Computed values

- YCu3Ni4O12 (Im-3): r2SCAN+U volume 9 Å^3/atom